Computed values

Task: estimate the optB88-vdW//r2SCAN+rVV10 result for the reaction [C5H14NSi]* + AlCl3 → Cl* + [C5H14NSi]AlCl2* at a full inhibitor layer of (dimethylamino)trimethylsilane (bound by SiMe3(NMe2) → SiC5H14N* + ½ H2; 1.9 per nm²) on bare Ru(0001) (1.57 nm² cell) (remark: not checked against measurements; from a constrained structure, not a true saddle).
Answer: transition-state energy (relative to the separated reactants) 0.52 eV and activation barrier (from the adsorbed state) 1.99 eV

Q: What does ωB97M-V//r2SCAN+rVV10 give for the reaction HfCl4 → HfCl3* + Cl* at a full inhibitor layer of butanethiol (bound by BuSH → C4H9S* + H*; 0.7 per nm²) on dehydrated surface of amorphous SiO2 bearing strained, exposed Si centers and 1.4 free OH groups per square nanometer (1.45 nm² cell) (remark: not checked against measurements; from a constrained structure, not a true saddle; one patch of a glass that a learned potential made; the slab has a lower form)?
A: The transition-state energy (relative to the separated reactants) is -1.00 eV, the activation barrier (from the adsorbed state) is 0.17 eV and the shift of the transition-state energy by the inhibitor (inhibited less uninhibited surface, each at its best site) is 0.07 eV.

Q: What does rev-vdW-DF2//r2SCAN+rVV10 give for the reaction MoCl5 → MoCl4* + Cl* at a full inhibitor layer of p-toluidine (bound by toluidine → C7H8N* + ½ H2; 2.0 per nm²), less one molecule per cell, on bare W(110) (1.48 nm² cell) (remark: not checked against measurements; from a constrained structure, not a true saddle)?
A: The transition-state energy (relative to the separated reactants) is -6.93 eV, the activation barrier (from the adsorbed state) is 0.15 eV and the shift of the transition-state energy by the inhibitor (inhibited less uninhibited surface, each at its best site) is -0.79 eV.

Q: What does optB88-vdW//r2SCAN+rVV10 give for the reaction N-H* + Ru(EtCp)2 → N-Ru(EtCp)* + EtCpH (Ru(EtCp)2 = bis(ethylcyclopentadienyl)ruthenium) at a full inhibitor layer of benzotriazole (bound by benzotriazole + NH2* → C6H4N3* + NH3; 3.4 per nm²) on amorphous Si3N4 with 4.3 NH2 and 4.3 NH per 100 Å² of surface (1.16 nm² cell) (remark: not checked against measurements; a structure isn't fully relaxed; from a constrained structure, not a true saddle; its edge-sharing tetrahedra may be unusually reactive; one patch of a glass that a learned potential made; the slab has a lower form)?
A: The transition-state energy (relative to the separated reactants) is 5.43 eV, the activation barrier (from the adsorbed state) is 6.36 eV and the shift of the transition-state energy by the inhibitor (inhibited less uninhibited surface, each at its best site) is 4.14 eV.

Task: estimate the rev-vdW-DF2//r2SCAN+rVV10 result for the reaction O-H* + Mo(PhEt)2 → O-Mo(PhEt)(PhEt·H)* (Mo(PhEt)2 = bis(ethylbenzene)molybdenum) at a full inhibitor layer of bis(dimethylamino)dimethylsilane (bound by SiMe2(NMe2)2 + H* → SiC4H12N* + C2H7N; 1.8 per nm²), less one molecule per cell, on amorphous Al2O3 with 7.2 OH per 100 Å² of surface (1.11 nm² cell) (remark: not checked against measurements; an unconfirmed saddle; one patch of a glass that a learned potential made; the slab has a lower form).
Answer: transition-state energy (relative to the separated reactants) 0.48 eV and shift of the transition-state energy by the inhibitor (inhibited less uninhibited surface, each at its best site) 0.01 eV